At the DFT (r2SCAN) level, MoFeGa in P6̄2m, hexagonal shows a total magnetic moment per atom of 0.0 Bohr magnetons per atom.
According to r²SCAN+rVV10, BaAgAmSe3 in Cmcm has a total magnetic moment per atom of 1.0 Bohr magnetons per atom.
According to DFT (r2SCAN), Ca2NiP in Amm2 has a total magnetic moment per atom of 0.1 Bohr magnetons per atom.
At the DFT (r2SCAN) level, Ag₂MnSnS₄ in I4̄2m, tetragonal shows a total magnetic moment per atom of 0.0 Bohr magnetons per atom.
At the DFT (r2SCAN) level, MgTi2In2 in P4/mbm shows a total magnetic moment per atom of 0.0 Bohr magnetons per atom.
At the DFT (r2SCAN) level, Ti2Fe3Ga in P63/mmc shows a total magnetic moment per atom of 0.6 Bohr magnetons per atom.
According to DFT (r2SCAN), EuNp₄N₅ in R3̄m, rhombohedral has a total magnetic moment per atom of 0.6 Bohr magnetons per atom.
At the DFT (r2SCAN) level, Sr₃CaNi in P2₁/m, monoclinic shows a total magnetic moment per atom of 0.0 Bohr magnetons per atom.
According to DFT (r2SCAN), Cs₂K₂RuO₄ in C2/m, monoclinic has a total magnetic moment per atom of 0.0 Bohr magnetons per atom.
At the DFT (r2SCAN) level, Sc2MgSn in P4/mmm shows a total magnetic moment per atom of 0.0 Bohr magnetons per atom.
At the DFT (r2SCAN) level, Pd₂IrO₆ in Pnnm, orthorhombic shows a total magnetic moment per atom of 0.1 Bohr magnetons per atom.
At the DFT (r2SCAN) level, PuZrH4 in P4/mmm shows a total magnetic moment per atom of 0.0 Bohr magnetons per atom.
At the DFT (r2SCAN) level, CuMnS2 in Pmma shows a total magnetic moment per atom of 1.0 Bohr magnetons per atom.
At the r²SCAN+rVV10 level, NaCuMnTe₂ in P3m1, trigonal shows a total magnetic moment per atom of 0.0 Bohr magnetons per atom.
At the DFT (r2SCAN) level, SrRhV₂O₈ in P3̄m1, trigonal shows a total magnetic moment per atom of 0.1 Bohr magnetons per atom.
At the r²SCAN+U level, KVCl₂F in P4/mmm, tetragonal shows a total magnetic moment per atom of 0.0 Bohr magnetons per atom.
According to r²SCAN+rVV10, BaNiScSe₃ in P1̄, triclinic has a total magnetic moment per atom of 0.0 Bohr magnetons per atom.
At the DFT (r2SCAN) level, FeInZrSe₃ in Cmcm, orthorhombic shows a total magnetic moment per atom of 0.0 Bohr magnetons per atom.
At the DFT (r2SCAN) level, ScMn₂Co₉ in R3̄m, rhombohedral shows a total magnetic moment per atom of 1.9 Bohr magnetons per atom.
According to DFT (r2SCAN), Gd3AuO6 in P-1 has a total magnetic moment per atom of 0.0 Bohr magnetons per atom.
According to DFT (r2SCAN), Sc₁₂Ni₆Te in Im3̄, cubic has a total magnetic moment per atom of 0.0 Bohr magnetons per atom.
At the r²SCAN+rVV10 level, Cs₂NbTe₃ in Cmcm, orthorhombic shows a total magnetic moment per atom of 0.2 Bohr magnetons per atom.
At the DFT (r2SCAN) level, Ti₆MnCu in I4/mmm, tetragonal shows a total magnetic moment per atom of 0.0 Bohr magnetons per atom.
At the DFT (r2SCAN) level, CoRuSi in P4/nmm, tetragonal shows a total magnetic moment per atom of 0.0 Bohr magnetons per atom.
At the r²SCAN+U level, KNaCuSi4O10 in P-1 shows a total magnetic moment per atom of 0.1 Bohr magnetons per atom.
According to DFT (r2SCAN), Fe3Pt4Ag in P4/mmm has a total magnetic moment per atom of 1.4 Bohr magnetons per atom.
At the r²SCAN+U level, Li3FeV(PO4)2(OH)2 in P1 shows a total magnetic moment per atom of 0.0 Bohr magnetons per atom.
At the DFT (r2SCAN) level, Sc₅Mg₂Fe₂ in Cmce, orthorhombic shows a total magnetic moment per atom of 0.2 Bohr magnetons per atom.
At the DFT (r2SCAN) level, Ti6ZnGe3 in Cmcm shows a total magnetic moment per atom of 0.0 Bohr magnetons per atom.
According to DFT (r2SCAN), CoNiPt in I4mm, tetragonal has a total magnetic moment per atom of 1.0 Bohr magnetons per atom.
At the DFT (r2SCAN) level, CaNpZrO6 in P-31c shows a total magnetic moment per atom of 0.1 Bohr magnetons per atom.
At the DFT (r2SCAN) level, MgCoRhSn in F4̄3m, cubic shows a total magnetic moment per atom of 0.0 Bohr magnetons per atom.